We ran revPBE+D3(BJ) on InAl2As3 (P3m1) (-3% biaxial strain in the (0001) plane, other dimensions held) and found that its E(ε) − E(0) is 24.49 meV atom⁻¹ and its average in-plane stress (tensile positive) is -5.643 GPa. We ran vdW-DF-cx on tetragonal PbTiO₃ (P4mm) ((110) biaxial strain, ε∥ = -3.6%, ε⊥ = 0) (remark: doubtful: it includes the strain energy of another functional's geometry) and found that its E(ε) − E(0) is -4.673 meV atom⁻¹. When Ba₂ZrSnO₆ (Fm-3m) ((001) biaxial strain, ε = -1%) is calculated with PBE, the E(ε) − E(0) is 3.046 meV atom⁻¹ and the average in-plane stress (tensile positive) is -3.116 GPa. When stannite Cu₂ZnGeTe₄ (uniaxial ε_[001] = +3%, ε⊥ = 0) is calculated with r2SCAN, the E(ε) − E(0) is 5.662 meV atom⁻¹ and the uniaxial stress (+ tensile, − compressive) is 2.174 GPa. When ZrTi₂PdSi₄ (Pm) (+1.5% strain applied along the [010] axis) is calculated with PET-MAD-S 1.6 (machine-learned potential), the E(ε) − E(0) is 1.723 meV atom⁻¹ and the uniaxial stress (+ tensile, − compressive) is 2.287 GPa. We ran MACE-MPA-0 (machine-learned potential) on La₂RuCuSb₄ (P-4m2) ((100) biaxial strain, ε = -1%) and found that its E(ε) − E(0) is 1.455 meV atom⁻¹ and its average in-plane stress (tensile positive) is -0.930 GPa. We ran PBEsol on GeSiCSn (Pmn2₁) (+3% strain applied along the [100] axis) (remark: doubtful) and found that its E(ε) − E(0) is 6.207 meV atom⁻¹. We ran MACE-MPA-0 (machine-learned potential) on InVSe₄ (P2₁/c) (-0.5% strain applied along the [010] axis) and found that its E(ε) − E(0) is 0.145 meV atom⁻¹ and its uniaxial stress (+ tensile, − compressive) is -0.423 GPa. We ran MACE-MPA-0 (machine-learned potential) on HfTa₂NbO₈ (Imm2) ((100) biaxial strain, ε = +1.6%) and found that its E(ε) − E(0) is 9.247 meV atom⁻¹ and its average in-plane stress (tensile positive) is 7.342 GPa. We ran PBEsol on wurtzite AlSb (P63mc) (-2% biaxial strain in the (10-10) plane) and found that its E(ε) − E(0) is 8.481 meV atom⁻¹ and its average in-plane stress (tensile positive) is -2.258 GPa. We ran PBEsol on B2 PdMn ((110) biaxial strain, ε∥ = +3%, ε⊥ = 0) (remark: doubtful) and found that its E(ε) − E(0) is 23.62 meV atom⁻¹. When ZrV₅CN₅ (P3m1) ((0001) biaxial strain, ε = +2%) is calculated with PET-OMat-S (machine-learned potential), the E(ε) − E(0) is 12.76 meV atom⁻¹ and the average in-plane stress (tensile positive) is 10.47 GPa. We ran PET-OMat-S (machine-learned potential) on a sheet of Zn2NBr (-2% biaxial strain in its plane) and found that its E(ε) − E(0) is 8.491 meV atom⁻¹ and its mean in-plane 2D stress (positive = tensile) is -2.645 N/m. When SnSi₃O₈ (C2/m) ((100) biaxial strain, ε = +0.5%) is calculated with rigid-ion Morse (force field), the E(ε) − E(0) is 0.713 meV atom⁻¹ and the average in-plane stress (tensile positive) is 2.496 GPa. We ran BLYP on SiGe (P-3m1) (+0.8% biaxial strain in the (11-20) plane) and found that its E(ε) − E(0) is 1.241 meV atom⁻¹ and its average in-plane stress (tensile positive) is 1.054 GPa. When WMoSSe₃ (P3m1) ((0001) biaxial strain, ε = -3%) is calculated with PET-OMat-S+D3(BJ) (machine-learned potential), the E(ε) − E(0) is 25.93 meV atom⁻¹ and the average in-plane stress (tensile positive) is -7.536 GPa.